Calculated properties

Compound, Symmetry, Method, Result
AuSnSe2, No. 166, r²SCAN+rVV10, band center ε_4p − E_F of occupied Se states -3.67 eV
BaNiHfS3, P21/m, r2SCAN, band center ε_3p − E_F of occupied S states -4.72 eV
Sn2Se2S, No. 36, r²SCAN+rVV10, band center ε_3p − E_F of occupied S states -3.42 eV
Ag3AmSe3, No. 148, r2SCAN, band center ε_4p − E_F of occupied Se states -2.91 eV
BaNiPaSe4, No. 11, r²SCAN+rVV10, band center ε_5f − E_F of occupied Pa states -1.60 eV; number of electrons in occupied 4p states per Se atom 4.6; band center ε_4p − E_F of occupied Se states -3.52 eV
KGaSnTe3, No. 63, r²SCAN+rVV10, band center ε_5s − E_F of occupied Sn states -5.99 eV; number of electrons in occupied 5p states per Sn atom 1.9; number of electrons in occupied 5s states per Te atom 1.7; band center ε_5s − E_F of occupied Te states -11.33 eV; number of electrons in occupied 5p states per Te atom 4.5; band center ε_5p − E_F of occupied Te states -2.78 eV
GeMoTe6, No. 12, r²SCAN+rVV10, band center ε_5s − E_F of occupied Te states -11.73 eV; number of electrons in occupied 5p states per Te atom 4.1; band center ε_5p − E_F of occupied Te states -3.50 eV
Tl3BiSn2Te6, No. 12, r²SCAN+rVV10, band center ε_5p − E_F of occupied Te states -2.43 eV
Y6Bi2As3Te, C2/m, r²SCAN+rVV10, band center ε_5p − E_F of occupied Te states -4.02 eV
Th2CH2, No. 164, r2SCAN, band center ε_1s − E_F of occupied H states -4.95 eV
Rb4LiCe3Se8, No. 166, r²SCAN+rVV10, band center ε_4p − E_F of occupied Se states -1.94 eV
K2USe3, No. 12, r²SCAN+rVV10, band center ε_4p − E_F of occupied Se states -2.53 eV
plutonium diantimonide (PuSb2), No. 64, r²SCAN+rVV10, band center ε_5p − E_F of occupied Sb states -2.50 eV
Cs3Sn2I9, P-3m1, r²SCAN+rVV10, band center ε_5p − E_F of occupied I states -2.28 eV
Sn4SbTeSe2, P2/m, r²SCAN+rVV10, band center ε_5p − E_F of occupied Sb states -2.65 eV; number of electrons in occupied 5s states per Te atom 1.8; band center ε_5s − E_F of occupied Te states -11.55 eV; number of electrons in occupied 5p states per Te atom 4.3; band center ε_5p − E_F of occupied Te states -3.08 eV; number of electrons in occupied 4p states per Se atom 4.4
La2SeS, No. 59, r²SCAN+rVV10, band center ε_3p − E_F of occupied S states -4.68 eV
Sr2Rh4InAs3, No. 115, r2SCAN, band center ε_4s − E_F of occupied As states -11.86 eV; number of electrons in occupied 4p states per As atom 3.7; band center ε_4p − E_F of occupied As states -4.14 eV
Ag2AlTe3, No. 9, r²SCAN+rVV10, band center ε_5p − E_F of occupied Te states -2.52 eV
Lu2Fe12P7, P-6, r2SCAN, band center ε_3p − E_F of occupied P states -5.45 eV
Ta3MoSeS7, No. 160, r²SCAN+rVV10, band center ε_3p − E_F of occupied S states -3.38 eV
K4Y3MnTe8, No. 166, r²SCAN+rVV10, band center ε_5s − E_F of occupied Te states -10.25 eV; number of electrons in occupied 5p states per Te atom 4.9; band center ε_5p − E_F of occupied Te states -1.79 eV
MgIn2Bi2, No. 8, r²SCAN+rVV10, band center ε_6p − E_F of occupied Bi states -2.64 eV
Y6C2TeSe3, No. 12, r2SCAN, band center ε_5p − E_F of occupied Te states -4.25 eV; number of electrons in occupied 4p states per Se atom 4.7; band center ε_4p − E_F of occupied Se states -4.23 eV
Y4SbTe3, No. 221, r²SCAN+rVV10, band center ε_5s − E_F of occupied Te states -12.99 eV; number of electrons in occupied 5p states per Te atom 4.5; band center ε_5p − E_F of occupied Te states -4.69 eV
CrTa2SeS5, No. 8, r²SCAN+rVV10, band center ε_3p − E_F of occupied S states -3.52 eV
La2Ni3PtAs4, P-4m2, r2SCAN, band center ε_5d − E_F of occupied Pt states -3.82 eV; number of electrons in occupied 4s states per As atom 1.6; band center ε_4s − E_F of occupied As states -11.76 eV; number of electrons in occupied 4p states per As atom 3.6; band center ε_4p − E_F of occupied As states -4.18 eV
Y5GeS4, I4/m, r2SCAN, band center ε_3p − E_F of occupied S states -5.37 eV
MnTa2Se2S4, No. 9, r²SCAN+rVV10, band center ε_3p − E_F of occupied S states -3.39 eV
TiSn2V2S6, C2/m, r2SCAN, band center ε_3d − E_F of occupied V states -1.99 eV; number of electrons in occupied 3p states per S atom 4.7; band center ε_3p − E_F of occupied S states -3.62 eV
Ag5Sn2Te7, C2, r²SCAN+rVV10, band center ε_5s − E_F of occupied Te states -11.24 eV; number of electrons in occupied 5p states per Te atom 4.5; band center ε_5p − E_F of occupied Te states -2.60 eV
Ba2Sn2S5, No. 12, r²SCAN+rVV10, band center ε_3p − E_F of occupied S states -3.14 eV
laitakarite (Bi4Se2S), -, r²SCAN+rVV10, band center ε_3p − E_F of occupied S states -3.66 eV